G0W0 from r²SCAN (with r²SCAN's spin-orbit coupling added) gives SnO2 (Pbcn) a calculated least direct gap by G0W0 with spin-orbit coupling of 3.57 eV and a calculated excess of the least direct gap over the band gap by G0W0 with spin-orbit coupling of 0.00 eV.
G0W0 from r²SCAN (with r²SCAN's spin-orbit coupling added) gives CdGe₂Se (Pmn2₁, no. 31) a calculated least direct gap by G0W0 with spin-orbit coupling of 0.66 eV and a calculated excess of the least direct gap over the band gap by G0W0 with spin-orbit coupling of 0.00 eV.
G0W0 from r²SCAN (with r²SCAN's spin-orbit coupling added) gives MgAl₂SiAs₄ (Cmcm, no. 63) a calculated least direct gap by G0W0 with spin-orbit coupling of 2.48 eV and a calculated excess of the least direct gap over the band gap by G0W0 with spin-orbit coupling of 0.28 eV.
G0W0 from r²SCAN (with r²SCAN's spin-orbit coupling added) predicts that GeSi₂O₆ (P4₃2₁2, no. 96) has a calculated least direct gap by G0W0 with spin-orbit coupling of 8.65 eV and a calculated excess of the least direct gap over the band gap by G0W0 with spin-orbit coupling of 0.00 eV.